VHI [P63/mmc] by PET-OMat-S (machine-learned potential) => energy of formation 0.1 eV per atom